Calculated properties

Compound & Symmetry & Functional & Formation energy [eV/atom] \\
\hline
Fe₄Ni₁₅Ru & P4/mmm & r2SCAN & -0.08 \\
PdPtAg₁₄ & Amm2 & r2SCAN & -0.02 \\
K₂MgMnBr₆ & P2₁/c & r²SCAN+U+rVV10 & -1.68 \\
Eu₃Pt₇B₂ & R3̄m & r2SCAN & -0.93 \\
TlBiMnF₆ & P3̄1c & r²SCAN+U & -2.51 \\
K₃NpPu₃Se₈ & R3̄m & r²SCAN+rVV10 & -1.79 \\
Ba₃Sr₃AuZn₂ & Imm2 & r2SCAN & -0.21 \\
RbK₂IrH₆ & Fm3̄m & r2SCAN & -0.45 \\
MoCo₂Pt & I4̄m2 & r2SCAN & -0.06 \\
YbHf(PO₄)₂ & C2/m & r2SCAN & -3.01 \\
Ni5Pt & P4/mmm & r2SCAN & 0.00 \\
LaRh₂Sn & R3̄m & r2SCAN & -0.75 \\